formula  system  method  remark  ¹⁷O QCC (C_Q) [MHz]
amorphous InGaZnO4 of low density (5.53 g/cm³)  O atom (bonded to 2 In and 2 Zn; 2.81 Å from the defect) at an O vacancy holding one H (charge -1; as H on metal; the missing O was bonded to 1 Ga and 2 Zn; nearest metals Ga at 1.8 Å, Zn at 2.1 Å, Zn at 2.6 Å, In at 2.9 Å and Ga at 3.1 Å)  LAK on r²SCAN geometries  such values missed their lab check; a learned potential made the glass; the structure isn't a minimum in HSE06; it may ionize in a larger cell; metals trap two of the electrons, and in HSE06 such forms are almost never as stable as charge +1; includes a lasting rearrangement of the glass  -1.80